Task: estimate the HISS result for a-In-Zn-O (In:Zn = 1:3) containing an H_i defect (mean over sites) (remark: a learned potential made the glass; not checked against measurements; leaves out levels buried in the valence band, so may be too shallow; some of its traps are shallow in r2SCAN, and may ionise in a larger cell).
Answer: filled Kohn-Sham defect level relative to the conduction band minimum (charge -1, as a hydroxyl beside two trapped electrons) -0.78 eV